According to rev-vdW-DF2, AgSbSe2 (P4mm) has a mean density of states in a window of roughly ±0.4 eV centred on EF of 0.281 states/eV per atom.